Calculated properties

Crystal & Symmetry & Functional & Result \\
\hline
LaVSi & P4/nmm & DFT (r2SCAN) & N_5d(E_F) of La in states/(eV·La atom) 0.67; N_4f(E_F) of La in states/(eV·La atom) 0.063; N_3d(E_F) of V in states/(eV·V atom) 0.89; N_3p(E_F) of Si in states/(eV·Si atom) 0.11 \\
Ba₂AlZrS₅ & Cmc2₁ & r²SCAN+rVV10 & N_5d(E_F) of Ba in states/(eV·Ba atom) 0.12; N_3p(E_F) of Al in states/(eV·Al atom) 0.012; N_4d(E_F) of Zr in states/(eV·Zr atom) 1.58; N_3p(E_F) of S in states/(eV·S atom) 0.052 \\
Ti₅GaSi₂ & I4/mcm & DFT (r2SCAN) & N_3d(E_F) of Ti in states/(eV·Ti atom) 0.92; N_4s(E_F) of Ga in states/(eV·Ga atom) 0.013; N_4p(E_F) of Ga in states/(eV·Ga atom) 0.17; N_3p(E_F) of Si in states/(eV·Si atom) 0.068 \\
kojonenite (Pd₇SnTe₂) & - & DFT (r2SCAN) & N_4d(E_F) of Pd in states/(eV·Pd atom) 0.35; N_5s(E_F) of Sn in states/(eV·Sn atom) 0.044; N_5p(E_F) of Sn in states/(eV·Sn atom) 0.50; N_5s(E_F) of Te in states/(eV·Te atom) 0.041; N_5p(E_F) of Te in states/(eV·Te atom) 0.54 \\
Sc₂CoCuC & P4/mmm & DFT (r2SCAN) & N_3d(E_F) of Sc in states/(eV·Sc atom) 0.32; N_3d(E_F) of Co in states/(eV·Co atom) 0.34; N_3d(E_F) of Cu in states/(eV·Cu atom) 0.052; N_2p(E_F) of C in states/(eV·C atom) 0.070 \\
BaAg4Ga2 & Cmmm & DFT (r2SCAN) & N_5d(E_F) of Ba in states/(eV·Ba atom) 0.55; N_4d(E_F) of Ag in states/(eV·Ag atom) 0.053; N_4s(E_F) of Ga in states/(eV·Ga atom) 0.060; N_4p(E_F) of Ga in states/(eV·Ga atom) 0.62 \\
GdFe₆Ga₆ & Immm & DFT (r2SCAN) & N_5d(E_F) of Gd in states/(eV·Gd atom) 0.34; N_4f(E_F) of Gd in states/(eV·Gd atom) 0.029; N_3d(E_F) of Fe in states/(eV·Fe atom) 0.48; N_4s(E_F) of Ga in states/(eV·Ga atom) 0.026; N_4p(E_F) of Ga in states/(eV·Ga atom) 0.27 \\
Ba₂BiGeS₅ & Cmc2₁ & r²SCAN+rVV10 & N_5d(E_F) of Ba in states/(eV·Ba atom) 0.007; N_6s(E_F) of Bi in states/(eV·Bi atom) 0.001; N_6p(E_F) of Bi in states/(eV·Bi atom) 0.007; N_4s(E_F) of Ge in states/(eV·Ge atom) 0.093; N_4p(E_F) of Ge in states/(eV·Ge atom) 0.065; N_3p(E_F) of S in states/(eV·S atom) 0.028 \\
SrPd₂Cu₃ & P6/mmm & DFT (r2SCAN) & N_4d(E_F) of Sr in states/(eV·Sr atom) 0.25; N_4d(E_F) of Pd in states/(eV·Pd atom) 0.16; N_3d(E_F) of Cu in states/(eV·Cu atom) 0.088 \\
Ni₃IrGa₂ & P2/m & DFT (r2SCAN) & N_3d(E_F) of Ni in states/(eV·Ni atom) 0.74; N_5d(E_F) of Ir in states/(eV·Ir atom) 0.96; N_4s(E_F) of Ga in states/(eV·Ga atom) 0.056; N_4p(E_F) of Ga in states/(eV·Ga atom) 0.20 \\
Fe₂MnAl & P4/mmm & DFT (r2SCAN) & N_3d(E_F) of Fe in states/(eV·Fe atom) 0.64; N_3d(E_F) of Mn in states/(eV·Mn atom) 0.66; N_3p(E_F) of Al in states/(eV·Al atom) 0.20 \\
FeCu2Al3 & P4/mmm & DFT (r2SCAN) & N_3d(E_F) of Fe in states/(eV·Fe atom) 0.34; N_3d(E_F) of Cu in states/(eV·Cu atom) 0.042; N_3p(E_F) of Al in states/(eV·Al atom) 0.13 \\
Ba₃Pd₃Sn & Cmcm & DFT (r2SCAN) & N_5d(E_F) of Ba in states/(eV·Ba atom) 0.58; N_4d(E_F) of Pd in states/(eV·Pd atom) 0.26; N_5s(E_F) of Sn in states/(eV·Sn atom) 0.046; N_5p(E_F) of Sn in states/(eV·Sn atom) 0.87 \\
CaLa5Ga3 & P63/mcm & DFT (r2SCAN) & N_3d(E_F) of Ca in states/(eV·Ca atom) 0.16; N_5d(E_F) of La in states/(eV·La atom) 1.09; N_4f(E_F) of La in states/(eV·La atom) 0.12; N_4s(E_F) of Ga in states/(eV·Ga atom) 0.028; N_4p(E_F) of Ga in states/(eV·Ga atom) 0.29 \\
BaPd₆Ga₁₂ & R-3m & DFT (r2SCAN) & N_5d(E_F) of Ba in states/(eV·Ba atom) 0.23; N_4d(E_F) of Pd in states/(eV·Pd atom) 0.14; N_4s(E_F) of Ga in states/(eV·Ga atom) 0.075; N_4p(E_F) of Ga in states/(eV·Ga atom) 0.23 \\
Y₃NiIn₂Ga₃ & P-62m & DFT (r2SCAN) & N_4d(E_F) of Y in states/(eV·Y atom) 0.45; N_3d(E_F) of Ni in states/(eV·Ni atom) 0.55; N_5s(E_F) of In in states/(eV·In atom) 0.046; N_5p(E_F) of In in states/(eV·In atom) 0.22; N_4s(E_F) of Ga in states/(eV·Ga atom) 0.096; N_4p(E_F) of Ga in states/(eV·Ga atom) 0.18 \\